DFT results

wolframite-type ScNbO4 (P2/c), Ba substituting for Sc, 1 in 4 | r2SCAN | energy of substitution 5.53 eV
Si11C (P-4m2), Ge dopant on a Si site (site 4 of 6), on 1 of 44 sublattice sites | SevenNet-l3i5 (machine-learned potential) | energy of substitution 0.08 eV
Y2ScIn3Se6 (C2/m), Ca dopant on an Y site, on 1 of 6 sublattice sites | BEEF-vdW (remark: doubtful: it includes the strain energy of another functional's geometry) | energy of substitution 0.79 eV
PbHfO3 (P-1), N dopant on an O site (next to 3 Hf), on 1 of 18 sublattice sites | BEEF-vdW (remark: doubtful: it includes the strain energy of another functional's geometry) | energy of substitution 5.31 eV
La2Cu4Ge3As (P4mm), Zn substituting for Ge (site 1 of 3), 1 in 9 | r2SCAN+SOC (remark: doubtful: it includes the strain energy of another functional's geometry) | energy of substitution 0.71 eV
NiAl3 (Pnma), Sn substituting for Ni, 1 in 8 | HSE06 (remark: doubtful) | energy of substitution 3.79 eV
Hg5Zn2Se7 (P1), S dopant on a Se site (site 2 of 4), on 1 of 14 sublattice sites | SevenNet-0 (machine-learned potential) | energy of substitution 0.09 eV
trigonal Se (P3_121), Sb on a lattice site, on 1 of 27 sublattice sites | LDA (remark: doubtful) | energy of substitution -0.06 eV
ordered TiPtCuIn0.5Al0.5 (P-4m2), W dopant on a Ti site (14-fold site), on 1 of 8 sublattice sites | HSE06 (remark: doubtful) | energy of substitution 2.84 eV
In3B3P5As (P3m1), Si dopant on a B site (next to 3 As and 1 P), on 1 of 9 sublattice sites | PET-OMat-S (machine-learned potential) | energy of substitution -0.26 eV
LiHfPtAl (F-43m), Ge dopant on an Al site, on 1 of 8 sublattice sites | r2SCAN-L (remark: doubtful: it includes the strain energy of another functional's geometry) | energy of substitution 1.52 eV
half-Heusler TiPtGe, Pd dopant on a Ge site, on 1 of 8 sublattice sites | r2SCAN+rVV10 | energy of substitution 2.67 eV
Zn3S2Te (R3m), Mg substituting for Zn (next to 3 S and 1 Te), 1 in 12 | HSE06 (remark: doubtful: it includes the strain energy of another functional's geometry) | energy of substitution -1.23 eV
La4As2SbBi (P2/m), Lu dopant on a La site (next to 3 As, 2 Bi and 1 Sb), on 1 of 16 sublattice sites | TM (remark: doubtful: it includes the strain energy of another functional's geometry) | energy of substitution 0.71 eV
Pd2Te2SeS, Br substituting for Se in a sheet, 1 in 4 | optB88-vdW (remark: doubtful: it includes the strain energy of another functional's geometry) | energy of substitution -0.27 eV
MgAl2Se4, Ge dopant on an Al site in a sheet, on 1 of 8 sublattice sites | SevenNet-0+D3(BJ) (machine-learned potential) | energy of substitution 1.74 eV